Simulation summary

r2SCAN ΔSCF on r2SCAN+rVV10 geometries gives a surface Ti atom (bonded to 5 N, and to Br of the adsorbate; level with the adsorbate-free surface's top heavy atom) beside reacted HBr (split into Br (on Ti) and H (on Ti)) on bare, unpassivated (100) TiN (coverage 0.86 per nm²) (remark: its lab check passed, but had no case like this; its calibration, in a metal, may not carry over; other products may be lower) a core-level Ti 2p3/2 binding energy (from the Fermi level, calibrated to one measured line) of 455.19 eV.
r2SCAN ΔSCF on r2SCAN+rVV10 geometries predicts that a surface Ti atom (bonded to 8 Si, and to O of the adsorbate; level with the adsorbate-free surface's top heavy atom; one of 2 alike) beside intact adsorbed HCOOH on bare, unpassivated (001) surface of the C54 polymorph of TiSi2 (coverage 0.64 per nm²) (remark: its lab check passed, but had no case like this; the thin slab distorts; the surface is metastable, as it has a lower form; its calibration, in a metal, may not carry over) has a core-level Ti 2p3/2 binding energy (from the Fermi level, calibrated to one measured line) of 453.90 eV.